At the GGA-PBEsol level, Al$_2$Co$_2$Si (space group P-3m1, no. 164) (uniaxial strain ∥ [0001]: -1%) shows a volume per atom of 12.6 Å³/atom.
At the r2SCAN+rVV10 level, O$_3$Sn$_2$ (space group R-3, no. 148) (+2.4% (0001) biaxial strain, out-of-plane dimension fixed) shows a ⟨d$_{NN}$⟩ of 2.098 angstrom, a shortest bond length from Sn to its first coordination sphere of 2.081 angstrom and a longest Sn–neighbour distance in the first coordination sphere of 2.166 angstrom.
According to r2SCAN+rVV10, AlPSe$_4$ (space group I-4, no. 82) has a m$_e$* of 0.59 m0.
At the optB88-vdW level, AgAuIn$_2$Zr$_8$ (space group C2/m, no. 12) (+3% (001) biaxial strain, out-of-plane dimension fixed) shows an average DOS within approximately ±0.4 eV of the Fermi level of 1.040 states/eV per atom.
At the mBEEF level, Au$_2$CuMg$_3$ (space group Cmmm, no. 65) shows an average DOS within approximately ±0.2 eV of the Fermi level of 0.260 states/eV per atom.
According to PET-MAD-S 1.6+D3(BJ) (machine-learned potential), Al$_2$As$_7$Ga$_2$In$_3$ (space group I-4m2, no. 119) (remark: without LO-TO splitting) has a maximum zone-center phonon frequency (no LO-TO splitting) of 380 1/cm.
According to GGA-PBEsol, ordered Rb$_{0.5}$Cs$_{0.5}$Br (space group R-3m, no. 166) (remark: without LO-TO splitting) has a maximum zone-center phonon frequency (no LO-TO splitting) of 84 1/cm.
According to PET-OMat-S (machine-learned potential), Cd$_3$Mg$_2$Se$_2$Te$_4$Zn (space group C2, no. 5) has an E$_{form}$ of -0.68 eV atom⁻¹.
According to r2SCAN50, ordered Cs$_{1.5}$Rb$_{0.5}$NiO$_2$ (space group Amm2, no. 38) has a highest spin moment of any atom of 1.686 Bohr magnetons and a Cs$_2$NiO$_2$–Rb$_2$NiO$_2$ mixing energy (I4/mmm endmembers as reference) of 7.650 meV/atom.
According to r²SCAN, ordered Si$_{0.5}$Ge$_{0.5}$O$_2$ (space group I-4m2, no. 119) (remark: without LO-TO splitting) has a maximum zone-center phonon frequency (no LO-TO splitting) of 892 1/cm.
At the r²SCAN level, Al$_4$In$_2$P$_3$Sb$_3$ (space group P3m1, no. 156) (-1% (11-20) biaxial strain) shows a strain energy E$_s$ of 2.105 meV/atom and a ⟨σ$_∥$⟩ (tension positive) of -1.293 GPa.
According to r²SCAN, HfO$_6$SnSr$_2$ (space group C2/m, no. 12) (remark: doubtful: two programs disagree under PBEsol; without LO-TO splitting) has a maximum zone-center phonon frequency (no LO-TO splitting) of 800 1/cm.
According to TPSSh, Br$_6$GeNa$_2$Sr (space group R3, no. 146) has a volume per atom of 32.2 Å³/atom.
According to revPBE0, PbS$_4$Sn$_3$ (space group Cmmm, no. 65) has a calculated lowest direct bandgap of 0.400 eV.
According to GGA-PBEsol, Ba$_2$GaO$_6$Sb (space group Fm-3m, no. 225) has a volume per atom of 13.0 Å³/atom.
According to HISS, AlBNP (space group Pmm2, no. 25) (uniaxial strain ∥ [001]: -2.4%) has an average DOS within approximately ±0.2 eV of the Fermi level of 0.130 states/eV per atom.
At the GGA-PBEsol level, As$_6$Ga$_7$N (space group I-4m2, no. 119) shows an E$_{form}$ of -0.22 eV atom⁻¹.
According to GGA-PBEsol, ordered In$_{0.4}$Al$_{0.6}$As (space group I-4m2, no. 119) (remark: without LO-TO splitting) has a maximum zone-center phonon frequency (no LO-TO splitting) of 365 1/cm.
At the GGA-PBEsol level, Cl$_4$Cs$_2$F$_2$Ge (space group I4/mmm, no. 139) (P = 4 GPa) shows an ε$_s$ of 5.5.
According to HSE, S$_2$Se$_2$SnZn$_3$ (space group Cmmm, no. 65) has a calculated VBM–CBM gap of 0.00 eV.
According to GGA-PBEsol, PdTi$_5$ (space group Cmmm, no. 65) has an E$_{form}$ of -0.20 eV atom⁻¹.
At the r²SCAN level, chalcopyrite InLiSe$_2$ (remark: without LO-TO splitting) shows a maximum zone-center phonon frequency (no LO-TO splitting) of 344 1/cm.
At the GGA-PBEsol level, ordered In$_{1.5}$Ga$_{0.5}$S$_2$Te (space group P1, no. 1) shows a m$_e$* of 0.18 m0.
According to r2SCAN+D3(BJ)-ATM, scheelite LuNbO4 (space group I41/a) has a direction-averaged optical dielectric constant of 4.590, a polarization-averaged long-wavelength refractive index of 2.142 and a birefringence (n$_e$ − n$_o$) of -0.078.
At the GGA-PBEsol level, Ag$_2$GeMgS$_4$ (space group I-42m, no. 121) (remark: doubtful) shows a direction-averaged optical dielectric constant of 7.072 and a polarization-averaged long-wavelength refractive index of 2.659.
According to GGA-PBEsol, CaCu$_2$Ga$_2$Sc (space group P-3m1, no. 164) has an elastic modulus C$_{33}$ of 102.1 GPa, an elastic modulus C$_{44}$ of 32.42 GPa, a ν$_{VRH}$ of 0.231, a longitudinal acoustic velocity (polycrystalline average) of 4.992 km s⁻¹, an aggregate shear-wave velocity V$_S$ of 2.955 km s⁻¹ and a Debye temperature Θ$_D$ from the average sound velocity of 371.6 K.
At the optB88-vdW level, MgPt$_2$ScY (space group I-4m2, no. 119) shows a calculated VBM–CBM gap of 0.00 eV.
According to DFT-LDA, ordered HgS$_{0.2}$Se$_{0.2}$Te$_{0.6}$ (space group R3m, no. 160) has a minimum optical phonon frequency ω$_{min}$ at the Γ point (imaginary modes negative) of 14.34 1/cm.
According to GGA-PBEsol, CsRbS$_4$SnTh (space group P2/m, no. 10) (remark: without LO-TO splitting) has a maximum zone-center phonon frequency (no LO-TO splitting) of 289 1/cm.
As measured, unstrained AlAs (zincblende, F-43m) has a band gap of 2.23 eV (0 K). At the TASK level, wurtzite AlAs (uniaxial strain ∥ [0001]: -3.6%) shows a calculated VBM–CBM gap of 2.49 eV.
At the MACE-MPA-0 (machine-learned potential) level, ordered Mg$_{0.25}$Cd$_{0.25}$Zn$_{0.5}$O (space group I-4m2, no. 119) (+3% (001) biaxial strain, out-of-plane dimension fixed) shows a strain energy E$_s$ of 17.18 meV/atom and a ⟨σ$_∥$⟩ (tension positive) of 7.694 GPa.
According to HSE, AuBiOTe (space group Cmme, no. 67) (P = 3 GPa) has a calculated lowest direct bandgap of 0.494 eV.